NbVW2 (space group P2/m) / DFT-PBE / bulk modulus: 237 GPa
aluminium (space group Fm$\bar{3}$m) / RPBE / bulk modulus: 76 GPa; vs measured: bulk modulus 75 GPa (adiabatic)
In$_{3}$AlN$_{4}$ (space group R3m) / CHGNet 0.3.0 (machine-learned potential) / bulk modulus: 118 GPa
GeBi$_{2}$Te$_{4}$ (space group R$\bar{3}$m) / rVV10 / bulk modulus: 35 GPa
Au$_{2}$InSb (space group P4/mmm) / PET-OMat-S (machine-learned potential) (remark: doubtful: it relaxed to a cell whose proportions differ from the given one's by over 8%) / bulk modulus: 70 GPa
NbW3S4Se4 (space group P3m1) / GFN1-xTB (tight binding) / bulk modulus: 57 GPa
TaVN (space group P4/nmm) / PET-OMAD-S (machine-learned potential) / bulk modulus: 269 GPa
CsKPdF$_{6}$ (space group F$\bar{4}$3m) / DFT-PBEsol / bulk modulus: 16 GPa
vanadium(II) iodide (space group P$\bar{3}$m1) / PET-OMat-S+D3(BJ) (machine-learned potential) / bulk modulus: 23 GPa; vs measured: bulk modulus 27.4 GPa
W$_{2}$SeTe$_{3}$ (space group P$\bar{6}$m2), P3m1 ordering, 15% unlike pairs / PET-OMat-S+D3(BJ) (machine-learned potential) / bulk modulus: 50 GPa
Ca$_{6}$ZnCoTi$_{2}$O$_{12}$ (space group R32) / SevenNet-l3i5 (machine-learned potential) / bulk modulus: 110 GPa
SiGe (space group R3) / optB88-vdW / bulk modulus: 64 GPa
WReS$_{3}$Te (space group P2$_{1}$/m) / rVV10 / bulk modulus: 47 GPa
YScP$_{2}$ (space group P4/mmm) / DFT (LDA) / bulk modulus: 103 GPa
GeC$_{7}$ (space group P$\bar{4}$3m) / PET-OMat-S (machine-learned potential) / bulk modulus: 310 GPa
half-Heusler MgCuSb / PET-OMat-S (machine-learned potential) / bulk modulus: 67 GPa